SrGaAsTe (space group Cmc21, orthorhombic); r²SCAN; electronic contribution to the dielectric constant 9.21; wavenumber of the lowest optical phonon at the Γ point 40 1/cm; highest zone-centre vibrational frequency including the LO shift 250 1/cm; average polar-mode frequency ⟨ω⟩ 105 1/cm